1. CrB-type YSi in Cmcm: SevenNet-0 (machine-learned potential) volume per atom 21.8 Å³/atom
2. AgTa₃ in Pm3̄n: PBEsol volume per atom 17.4 Å³/atom
3. S₃Ta₄Te₅ in Cm: TASK N(E) within ~0.4 eV of E_F 0.509 states/eV per atom
4. As₄Ga₃P₂Sb₃ in P3m1: r2SCAN (remark: doubtful: it relaxed to a cell whose proportions differ from the given one's by over 8%) volume per atom 28.3 Å³/atom